Simulation summary

At the r2SCAN meta-GGA level, Cs in Im-3m (uniaxial [001] strain of -0.8%) shows a near-Fermi-level density of states (DOS, window half-width ≈ 0.2 eV) of 1.181 states/eV per atom and a Fermi velocity averaged over the Fermi surface of 6.144 10⁵ m/s. At the DFT (PBE) level, TlBiOSe in P4/mmm (remark: doubtful) shows a near-Fermi-level density of states (DOS, window half-width ≈ 0.2 eV) of 0.660 states/eV per atom and a Fermi velocity averaged over the Fermi surface of 4.327 10⁵ m/s.